Calculated properties

Within rVV10, Ga5B3N7Sb [No. 156] (remark: without LO-TO splitting) is found to have an ω_max(Γ) of 1149 cm-1.
Within PET-MAD-S 1.6 (machine-learned potential), LiNaBi2S4 [P2/m] is found to have a bulk modulus B of 44 GPa.
Within MACE-MPA-0 (machine-learned potential), Na2YBiO4 [P2/m] is found to have a minimum optical phonon frequency ω_min at the Γ point (imaginary modes negative) of 56.43 cm-1.
TiMo [P4/nmm] was studied in r2SCAN, where its average volume per atom equals 16.1 Å³/atom.
C2H12Ga2N2 [No. 14] (under 2 GPa) was studied in rVV10, where its minimum optical phonon frequency ω_min at the Γ point (imaginary modes negative) equals 42.88 cm-1.
GaAlK2S4 [No. 5] was studied in r2SCAN, where its minimum optical phonon frequency ω_min at the Γ point (imaginary modes negative) equals 40.62 cm-1.
Fe2Pd3Ni [C2/m] was studied in PBEsol, where its total magnetic moment per atom equals 1.28 μB per atom.
Within MACE-MPA-0 (machine-learned potential), GaZn3Ag4Ca2 [No. 115] is found to have a formation energy from the elements of -0.22 eV/atom.
ScPd2Co [P4/mmm] was studied in SCAN+rVV10, where its N(E) within ~0.2 eV of EF equals 0.250 states/eV per atom, its ⟨vF⟩ equals 5.804 10⁵ m/s, its near-EF spin polarization equals -47.06 % and its highest spin moment of any atom equals 1.808 μ_B.
ZnCo3 [No. 166] was studied in PBEsol+DMFT, where its largest long-lived d-shell local moment in the paramagnetic state equals 0.686 μ_B, its largest instantaneous d-shell moment m_inst equals 1.579 μ_B and its quasiparticle mass renormalisation equals 2.087.
Within MACE-MPA-0 (machine-learned potential), Zn5Pd4Rh [No. 123] (uniaxially strained by +2% along [001]) is found to have an energy difference ΔE with respect to the unstrained lattice of 0.475 meV atom⁻¹ and a uniaxial tensile stress (negative in compression) of 0.477 GPa.
ScMn2Ga4 [I4/mmm] was studied in rev-vdW-DF2 (remark: doubtful: it includes the strain energy of another functional's geometry), where its formation energy from the elements equals -0.29 eV/atom.